Calculated properties

| crystal | system | functional | remark | result |
|---|---|---|---|---|
| gaseous methanethiol (MeSH) | C atom (bonded to 3 H and S), gas phase, single molecule | RPBE ΔSCF on r2SCAN+rVV10 geometries | - | C 1s binding energy (referenced to the vacuum level, calibrated to one measured line) 291.54 eV; C 1s BE shift from C with 4 bonded H neighbors in CH4 vapor 0.70 eV |
| gas-phase reaction Ag(OtBu) → Ag(OH) + Me2C=CH2 | - | r2SCAN-D4//PBE0-D3(BJ) | not checked against measurements | reaction enthalpy change, ΔH_rxn (298 K) 74.2 kJ/mol |